## CdHg₃Se₃Te (space group R3m), Zn at the Hg position, on 1 of 12 sublattice sites
r²SCAN results
energy of substitution: -0.97 eV

## La₂Zr₂O₇ (space group Fd3̄m), Eu at the La position, on 1 of 8 sublattice sites
MACE-MPA-0 (machine-learned potential) results
energy of substitution: 1.73 eV

## In₅GaAs₆ (space group P3m1), P at the As position (site 6 of 6), on 1 of 18 sublattice sites
r²SCAN results
energy of substitution: 0.02 eV

## Ga₄P₃As (space group Pm), Al at the Ga position (site 1 of 4), on 1 of 16 sublattice sites
HSE06 results
remark: doubtful: it includes the strain energy of another functional's geometry
energy of substitution: -0.16 eV

## Y4Zn3Al (space group Pmmm), Hf substituting for Y (next to 2 Al and 6 Zn), 1 in 16
MS1 results
remark: doubtful: it includes the strain energy of another functional's geometry
energy of substitution: 0.79 eV

## CaInB₂O₆ (space group R3̄), Si at the B position, on 1 of 8 sublattice sites
r2SCAN+SOC results
energy of substitution: -1.79 eV

## pyrochlore iridate Y₂Ir₂O₇, P at the O position (next to 2 Ir), on 1 of 28 sublattice sites
PBEsol results
energy of substitution: 4.53 eV

## CuAlTe2 (space group I-42d), Au substituting for Al, 1 in 10
optB86b-vdW results
remark: doubtful: it includes the strain energy of another functional's geometry
energy of substitution: 1.51 eV

## orthorhombic MgGeN2 (space group Pna21), Bi substituting for Ge, 1 in 8
LDA results
remark: doubtful: it includes the strain energy of another functional's geometry
energy of substitution: 4.29 eV

## Mg₃Nb₆O₁₁ (space group P3̄m1), As at the Mg position (4-fold site), on 1 of 6 sublattice sites
WC results
remark: doubtful: it includes the strain energy of another functional's geometry
energy of substitution: 5.92 eV

## Cd₂Zn₃S₅ (space group C2), Hg at the Zn position (site 2 of 2), on 1 of 9 sublattice sites
MACE-MPA-0 (machine-learned potential) results
energy of substitution: 1.43 eV

## Pd2B (space group Pnnm), Ga substituting for Pd, 1 in 16
PBEsol results
energy of substitution: 1.38 eV